First-principles data

Crystal; Space group; System; Theory; Remark; Result
monoclinic HfO2; P21/c; Ti on Hf's site next to interstitial F, charge -1, atom: Ti with 7 O at 1.86 to 2.49 Å, part of the defect; PBEsol ΔSCF on r²SCAN geometries; such values missed their lab check, which had only other elements; Ti 2p core-level binding energy shift relative to substitutional Ti on the Hf site in charge state 0 -0.31 eV
tetragonal strontium titanate; I4/mcm; point defect Rh_{Ti}, charge -1, atom: Ti with 6 O at 1.89 to 1.98 Å, 3.9 Å from the defect; HSE06 ΔSCF on r²SCAN geometries; such values missed their lab check, which had only other elements; Ti 2p core-level shift relative to the perfect crystal -0.23 eV
amorphous ZrO2 between TiN(001) electrodes with 5.2 more O per nm²; -; "Ti atom (bonded to 5 N at 2.03 to 2.16 Å and 1 O at 2.19 Å; bonded to the added O; 2.1 Å into the electrode from the electrode's outer plane) at O on N's site (4.3 Å into the electrode from the electrode's outer plane) in a stack"; r²SCAN ΔSCF; "atoms' shifts narrowly missed their lab check; one small model of the interface"; defect-induced shift in the Ti 2p binding energy of the same atom 0.12 eV
4H-silicon carbide; -; Ti_{Si}-S_{C} complex, 4H polytype, charge +2, on the C site with 4 Si at 1.89 Å and the Si site with 4 C at 1.88 to 1.89 Å, atom: Ti with 4 C at 1.97 to 2.25 Å, 1 S at 2.46 Å and 3 Si at 2.62 Å, part of the defect; PBEsol ΔSCF on r²SCAN geometries; such values missed their lab check, which had only other elements; Ti 2p core-level binding energy shift relative to substitutional Ti on the Si site in charge state 0 0.62 eV
MgO (magnesium oxide); -; V_{Mg}-Ti_{Mg} complex, charge 0, atom: Ti with 6 O at 1.89 to 2.12 Å, part of the defect; r²SCAN ΔSCF; "such values missed their lab check, which had only other elements; less sure, as charge may have moved towards the hole"; "Ti 2p core-level binding energy shift relative to substitutional Ti on the Mg site in charge state +2 -0.96 eV; final-state component of the Ti 2p CLS (vs. Ti_Mg with q = +2) 0.08 eV"
TiN(001)/amorphous SiO2/TiN(001) with an excess of 1.7 O atoms nm⁻²; -; "Ti atom (bonded to 1 O at 1.92 Å and 4 N at 1.99 to 2.33 Å; 2.3 Å from the defect's centre; 0.3 Å outside the electrode's outer plane) at an N vacancy (in the electrode's outer plane) in a stack"; PBEsol ΔSCF on r²SCAN geometries; "atoms' shifts narrowly missed their lab check; one small model of the interface"; "defect-induced shift in the Ti 2p binding energy of the same atom -0.25 eV; Ti 2p binding-energy shift excluding final-state screening, vs. the same atom with no defect -0.28 eV; core-hole screening contribution to the Ti 2p shift with respect to the same atom in the absence of the defect 0.03 eV"
orthorhombic Hf0.5Zr0.5O2 sandwiched between two TiN(111) electrodes with 5.6 extra O/nm²; -; "Ti atom (bonded to 4 N at 2.05 to 2.13 Å and 2 O at 2.14 to 2.21 Å; bonded to the added N; in the electrode's outer plane that the polarization points towards) at N on O's site (1.5 Å outside the electrode's outer plane that the polarization points towards) in a stack"; LAK ΔSCF on r²SCAN geometries; "atoms' shifts narrowly missed their lab check; one small model of the interface; the oxide has a head-to-head domain wall"; defect-induced shift in the Ti 2p binding energy of the same atom -0.01 eV